CuFeI4 (C2), Ru substituting for Fe, 1 in 6; DFT-LDA; maximum local spin moment 3.348 μ_B
tetragonal CaF2 (P4_2/mnm); r²SCAN; bulk elastic modulus 72 GPa; vs measured: CaF2 (phase not stated): bulk modulus 83.1 GPa (293 K, cubic, from single-crystal elastic constants)
monoclinic La3YSn4 (Cm); r²SCAN+SOC; atomic volume 31 Å^3/atom
Rb2LaBiSe4 (P2/m), neutral Bi-on-La antisite, 32-atom cell, from the pure elements; MACE-MPA-0 (machine-learned potential); defect formation enthalpy ΔHf 4.1 eV
tetragonal Sr2Pt4Zn3Al (P-4m2), Cu replacing Pt (Cu_{Pt}) (site 2 of 3), 12.5% Cu doping; r²SCAN; DOS near EF (about ±0.4 eV) 0.371 states/eV per atom
ZrNi2Ga, slab cut parallel to the (110) plane, ~8 Å thick; GGA-PBEsol; work function 3.9 eV
orthorhombic Nb3WMo2 (Cmmm); GGA-PBEsol (remark: without LO-TO splitting); top zone-centre optical mode 263 1/cm
monoclinic PbCd2Sn2Te5 (Cm); PET-OMat-S (machine-learned potential); atomic volume 32 Å^3/atom
orthorhombic Ga4Al4P5As3 (Pmm2), neutral As self-interstitial (As_{i}), relative to the pure elements, supercell of 32 atoms; r²SCAN (remark: doubtful: the cell, or its vacuum, may be too small for this result); defect formation enthalpy ΔHf 3.7 eV
(11-20)-oriented hexagonal CrN2 surface (P-6m2), 5.4 Å thick film; r²SCAN (remark: doubtful); maximum local spin moment 2.534 μ_B
Mg3La4Ge (P4/mmm), (110) surface, 11.1 Å film; HSE (remark: doubtful: it includes the strain energy of another functional's geometry); E_surf 0.8 J/m²
monoclinic ScIn2GaO6 (Cm), neutral O self-interstitial (O_{i}), relative to the pure elements, supercell of 30 atoms; GGA-PBEsol; defect formation enthalpy ΔHf 1.1 eV